Fe$_2$Pd (I4/mmm, #139) was studied in MACE-MPA-0 (machine-learned potential), where its mean atomic volume equals 13.4 Å³ per atom.
AlLa$_2$O$_6$Y (Amm2, #38) was studied in revPBE, where its m$_h$* (harmonic average over directions) equals 1.181 m0.